First-principles data

At the LDA level, the Pb_Cu defect in CuAu-ordered copper aluminum diselenide (space group P-4m2) (sublattice concentration 1/8) (remark: doubtful: it includes the strain energy of another functional's geometry) shows a substitutional energy of 1.91 eV.